Calculated properties

| crystal | symmetry | theory | density of states within about 0.2 eV of the Fermi level [states/eV per atom] |
|---|---|---|---|
| Ga$_{2}$NP | No. 187 | rVV10 | 0.123 |